r²SCAN+rVV10 predicts that Ga2SnGeS6 (Fdd2, #43) has a cohesive energy of 3.80 eV per atom. DFT-r2SCAN gives CeB6 (Pm-3m, #221) a cohesive energy of 6.44 eV per atom. DFT-r2SCAN gives TlAgTe2 (I-4m2, #119) a cohesive energy of 2.42 eV per atom. DFT-r2SCAN predicts that Ba3Gd2P4S16 (Pbcn, #60) has a cohesive energy of 4.36 eV per atom. DFT-r2SCAN gives marcasite CrSb2 a cohesive energy of 2.94 eV per atom. r²SCAN+rVV10 predicts that β-CdP2 (P43212) has a cohesive energy of 2.98 eV per atom. DFT-r2SCAN gives L10 FePt a cohesive energy of 5.50 eV per atom. AFQMC gives rocksalt AgBr (Fm-3m, #225) (r2SCAN-optimized structure) a cohesive energy of 2.65 eV per atom. In the lab, AgBr (Fm-3m) shows a cohesive energy of 119 kcal/mol (total bonding energy per mole of formula units). DFT-r2SCAN predicts that delta-MoN (P63mc, #186) has a cohesive energy of 5.72 eV per atom. r²SCAN+rVV10 predicts that KCu4AsS4 (P21, #4) has a cohesive energy of 3.75 eV per atom. DFT-r2SCAN predicts that LiEuPSe4 (Ama2, #40) has a cohesive energy of 3.53 eV per atom. DFT-r2SCAN predicts that marcasite-type OsP2 has a cohesive energy of 5.55 eV per atom. DFT-r2SCAN gives BaY2ZnO5 (Pnma, #62) a cohesive energy of 6.05 eV per atom. r²SCAN+rVV10 gives Pb4(BO3)2(SO4) (P21/c) a cohesive energy of 5.17 eV per atom. diffusion Monte Carlo gives B1 CsF (r2SCAN-optimized structure) a cohesive energy of 3.64 eV per atom. In the lab, it shows a cohesive energy of 711 kJ/mol, or 3.68 eV per atom (heats of formation). RPA gives tetragonal WSi2 (r2SCAN-optimized structure) a cohesive energy of 6.07 eV per atom. DFT-r2SCAN predicts that NiSO4·H2O (C2/c) has a cohesive energy of 4.25 eV per atom. DFT-r2SCAN gives Cs2HgCl4 (Pnma, #62) a cohesive energy of 2.66 eV per atom. r²SCAN+rVV10 predicts that Sr2CuO2Cl2 (I4/mmm) has a cohesive energy of 4.79 eV per atom. DFT-r2SCAN gives Ca4LaO(BO3)3 (Cm, #8) a cohesive energy of 6.51 eV per atom. DFT-r2SCAN gives orthoferrite YbFeO3 (Pnma) a cohesive energy of 5.62 eV per atom. DFT-r2SCAN gives β-PbO2 (P42/mnm, #136) a cohesive energy of 3.76 eV per atom. In experiments on it, the cohesive energy is 232 kcal/mol. RPA predicts that In2Te3 (Imm2, #44) (lattice parameters and atomic positions from r2SCAN+rVV10) has a cohesive energy of 2.71 eV per atom. In the lab, In2Te3 (F-43m) shows a cohesive energy of 2.72 eV per atom (heats of formation). r²SCAN+rVV10 gives Re4Si7 (Cm, #8) a cohesive energy of 6.40 eV per atom. DFT-r2SCAN predicts that cubic spinel Ge3N4 has a cohesive energy of 4.43 eV per atom. r²SCAN+rVV10 gives CaC2 (I4/mmm, #139) a cohesive energy of 6.02 eV per atom. r²SCAN+rVV10 gives cubic ZrO2 (Fm-3m, #225) a cohesive energy of 7.65 eV per atom. Experimentally, ZrO2 (P21/c) has a cohesive energy of 7.59 eV per atom (atomization enthalpy at 298 K, from measured heats, thermochemical cycle). DFT-r2SCAN gives Tl2Hg3S4 (C2/c, #15) a cohesive energy of 2.24 eV per atom. r²SCAN+rVV10 gives In6S7 (P21/m, #11) a cohesive energy of 3.60 eV per atom. r²SCAN+rVV10 predicts that CuHg(SeO3)2 (P21/c) has a cohesive energy of 3.52 eV per atom. AFQMC gives LiBH4 (Pnma, #62) (r2SCAN-optimized structure) a cohesive energy of 3.22 eV per atom. RPA gives L12 FePd3 (r2SCAN-optimized structure) a cohesive energy of 3.98 eV per atom.